Calculated properties

Q: What does r2SCAN+D3(BJ) give for Bi at the Se position (site 4 of 4) in Pt3SSe4Te [P3m1] (1 in 16)?
A: The substitution energy E_sub is 0.22 eV.

Task: estimate the HSE06+D3(BJ) result for a sheet of ThNAt [P4/nmm] (2 layers).
Answer: calculated minimum direct band gap 3.634 eV and hole effective mass (harmonic mean over directions) 0.352 m0

Q: What does PBEsol give for Cd4ZnSTe4 [R3m]?
A: The calculated largest energy gap near the Fermi level is 0.300 eV and the calculated energy separation between the highest filled and lowest empty states is 0.300 eV.

Task: estimate the HSE03 result for an O5RuW(100) slab [Pmma] (7.7 Å film) (remark: doubtful: it includes the strain energy of another functional's geometry).
Answer: surface formation energy 0.89 J/m2

Task: estimate the CAM-B3LYP result for a neutral H vacancy in LiH2SeI [Pmma] (40-atom cell).
Answer: calculated energy separation between the highest filled and lowest empty states 4.270 eV, total spin magnetic moment of the cell 1 μ_B and highest spin magnetic moment among all atomic sites 0.402 μ_B

Q: What does PET-OMat-S (machine-learned potential) give for Cu7Ni2 [P-62m]?
A: The G_VRH is 40.49 GPa, the aggregate Young's modulus Y (VRH) is 111.7 GPa, the elastic tensor component C11 is 249.6 GPa, the elastic tensor component C12 is 125.8 GPa, the elastic tensor component C13 is 92.94 GPa and the elastic tensor component C33 is 267.0 GPa.

Task: estimate the N12-SX result for the (11-20) surface of RbNbCl6 [R-3] (14.1 Å film).
Answer: calculated minimum direct band gap 3.514 eV

Task: estimate the HSE12s result for InGa2Al3Sb4P2 [P1].
Answer: calculated band-gap energy 1.25 eV

Q: What does HSE06 give for Ti2AgAu3Ga2 [P4mm]?
A: The heat of formation is -0.24 eV/atom.

Q: What does WC give for N3PSn2 [P2_1] (remark: doubtful: it includes the strain energy of another functional's geometry)?
A: The ΔE_mix vs. Pa-3 SnN2 and Pa-3 SnP2 is 133.9 meV per atom.

Task: estimate the HSE06 result for a Na2S3U(010) slab [C2/m] (11.9 Å film).
Answer: conduction band minimum below the vacuum level 3.28 eV

Task: estimate the r2SCAN result for a CuMnSe3Sr(010) slab [P2_1/m] (5.9 Å film).
Answer: vacuum work function 4.26 eV

Q: What does HSE12s give for a sheet of BiSeBr (remark: doubtful)?
A: The conduction band minimum below the vacuum level is 4.97 eV.

Q: What does PBEsol give for a (100) film of Ag4Al2La (about 10 Å thick (on the ordered crystal's own axes), with Cu for the outermost Ag)?
A: The vacuum work function is 3.98 eV.

Task: estimate the OFR2 result for IrPt4Rh3Sc4Zn4 [P-43m] (remark: doubtful: it includes the strain energy of another functional's geometry).
Answer: heat of formation -0.84 eV/atom

Q: What does LAK give for MgGa2Se4 [P-42m]?
A: The volume is 26.2 A^3/atom.